Computed values

## Ti3Cu4Ge2 [P-62m], (10-10) surface, 21.2 Å film
r²SCAN results
surface formation energy: 2.03 J/m2

## MgSc2Fe [P4/mmm, No. 123], (110) surface, 11.0 Å film
MS1 results
remark: doubtful: it includes the strain energy of another functional's geometry
surface formation energy: 1.63 J/m2

## CdHg4STe4 [Imm2, No. 44], (100) surface, 6.8 Å film
r²SCAN results
surface formation energy: 0.20 J/m2

## bct Sn [I4/mmm, No. 139], (001) surface, 21.9 Å film
WC results
remark: doubtful: it includes the strain energy of another functional's geometry
surface formation energy: 0.56 J/m2
measured: Sn (I41/amd): mean surface energy = 0.68 J/m² (polycrystal)

## Pd3Ni3Ge2Si [P-62m, No. 189], (10-10) surface, 21.5 Å film
GGA-PBEsol results
surface formation energy: 1.71 J/m2

## LiAgC2 [P-6m2, No. 187], (11-20) surface, 9.4 Å film
HSE06 results
surface formation energy: 0.24 J/m2

## Rb2HOCl [P2_1/m, No. 11], (010) surface, 8.8 Å film
LDA results
remark: doubtful: it includes the strain energy of another functional's geometry
surface formation energy: 0.43 J/m2

## RbPS3 [Immm], (110) surface, 10.7 Å film
GGA-PBEsol results
surface formation energy: 0.07 J/m2

## CeSiO4 [I4_1/amd, No. 141], (110) surface, 9.9 Å film
GGA-PBEsol results
surface formation energy: 0.96 J/m2

## Ca3HfZr2N6 [C2/m, No. 12], (100) surface, 7.0 Å film
PET-OMat-S (machine-learned potential) results
surface formation energy: 0.93 J/m2

## SrBe2N2 [I4/mcm, No. 140], (100) surface, 11.2 Å film
r2SCAN+rVV10 results
surface formation energy: 2.44 J/m2

## AuGaSe2 [Pna2_1, No. 33], (010) surface, 12.8 Å film
r²SCAN results
surface formation energy: 0.17 J/m2

## LaFeSi2 [Cmcm, No. 63], (100) surface, 4.1 Å film
GGA-PBEsol results
surface formation energy: 1.70 J/m2

## CdTe [P4_2/mnm, No. 136], (110) surface, 8.4 Å film
Stillinger-Weber (force field) results
surface formation energy: 0.57 J/m2

## Ti6Al2O [P-3m1, No. 164], (0001) surface, 9.3 Å film
GAM results
remark: doubtful: it includes the strain energy of another functional's geometry
surface formation energy: 2.77 J/m2

## Ti8C2N3 [C2/m, No. 12], (110) surface, 15.3 Å film
GGA-PBEsol results
surface formation energy: 2.67 J/m2

## YAsO [Imm2, No. 44], (100) surface, 3.9 Å film
LDA results
surface formation energy: 0.93 J/m2

## CaNiSi2 [P6_3/mmc, No. 194], (11-20) surface, 5.8 Å film
r2SCAN+rVV10 results
surface formation energy: 1.36 J/m2

## Ti6MoCo5 [Cmmm], (010) surface, 18.8 Å film
r²SCAN results
surface formation energy: 2.12 J/m2

## ZrIn3 [I4/mmm, No. 139], (100) surface, 10.6 Å film
WC results
remark: doubtful: it includes the strain energy of another functional's geometry
surface formation energy: 1.30 J/m2

## NiCu4 [I4/mmm], (101) surface, 7.4 Å film
r²SCAN results
surface formation energy: 2.03 J/m2

## MgFe4Rh5 [P4/mmm], (110) surface, 8.4 Å film
LDA results
remark: doubtful: it includes the strain energy of another functional's geometry
surface formation energy: 2.48 J/m2

## Ti2CSb [P6_3/mmc, No. 194], (10-10) surface, 13.9 Å film
r2SCAN+SOC results
remark: doubtful: it includes the strain energy of another functional's geometry
surface formation energy: 2.15 J/m2

## Ga2Al3 [R-3m, No. 166], (10-11) surface, 5.0 Å film
r²SCAN results
surface formation energy: 0.64 J/m2

## RuPt5 [P4/mmm], (110) surface, 3.9 Å film
r²SCAN results
surface formation energy: 2.21 J/m2

## Sc2Au3Ag [P4mm, No. 99], (110) surface, 12.4 Å film
HSE06 results
remark: doubtful: it includes the strain energy of another functional's geometry
surface formation energy: 1.22 J/m2

## BaZnGa [Pnma, No. 62], (010) surface, 9.7 Å film
GGA-PBEsol results
surface formation energy: 0.62 J/m2

## Ca3Mg2Ga4 [C2/m], (010) surface, 9.0 Å film
HSE06 results
remark: doubtful: it includes the strain energy of another functional's geometry
surface formation energy: 0.80 J/m2

## Rh2Sb [Pnma, No. 62], (100) surface, 5.7 Å film
r²SCAN results
surface formation energy: 0.89 J/m2

## HfCu4Zn4 [I4/mmm, No. 139], (100) surface, 8.4 Å film
r²SCAN results
surface formation energy: 1.57 J/m2

## Ag2HgGeS3Te [Cm, No. 8], (010) surface, 4.0 Å film
GGA-PBEsol results
surface formation energy: 0.39 J/m2

## La5Ag4 [C2/m, No. 12], (010) surface, 6.0 Å film
PET-OMat-S (machine-learned potential) results
surface formation energy: 0.67 J/m2